Ge2MoNi2Pd in P4mm, No. 99, -1.5% strain along the [001] axis, no transverse cell relaxation | DFT (r2SCAN) | mean distance to the nearest neighbour 2.404 Å | shortest distance from Pd to its first shell of neighbours 2.453 Å | longest distance from Pd to its first shell of neighbours 3.172 Å
InAlPAs in Pmm2, on the lattice of InGaPAs | DFT (r2SCAN) | mean distance to the nearest neighbour 2.480 Å | mean distance from the Al site to its 4 nearest neighbours 2.424 Å
S2Se3TeTi3 in P3m1, No. 156, +3.6% shear, axes [11-20] and [1-100] | r2SCAN+rVV10 | mean distance to the nearest neighbour 2.500 Å | shortest distance from Ti to its first shell of neighbours 2.412 Å | longest distance from Ti to its first shell of neighbours 2.790 Å
Hg3La2Sr in P4/mmm, No. 123, +3% shear, axes [100] and [001] | DFT (r2SCAN) | mean distance to the nearest neighbour 3.344 Å | shortest distance from La to its first shell of neighbours 3.321 Å | longest distance from La to its first shell of neighbours 3.405 Å
Ag2CuMo2 in I4mm, No. 107, +2.4% strain along the [001] axis, no transverse cell relaxation | DFT (r2SCAN) | mean distance to the nearest neighbour 2.665 Å | shortest distance from Cu to its first shell of neighbours 2.665 Å | longest distance from Cu to its first shell of neighbours 2.787 Å
RbTlO2 in R-3m, on the lattice of RbLaO2 | DFT (PBEsol) | mean distance to the nearest neighbour 2.569 Å | mean distance from the Tl site to its 6 nearest neighbours 2.427 Å
LiNbO3-type ZnSnO3 in R3c, +2.25% uniaxial strain along [0001], other dimensions held | DFT (r2SCAN) | mean distance to the nearest neighbour 2.012 Å | shortest distance from Sn to its first shell of neighbours 2.057 Å | longest distance from Sn to its first shell of neighbours 2.112 Å
GaN5Sc4 in Immm, No. 71, at the lattice parameters of Sc4InN5 | DFT (PBEsol) | mean distance to the nearest neighbour 2.235 Å | mean distance from the Ga site to its 6 nearest neighbours 2.231 Å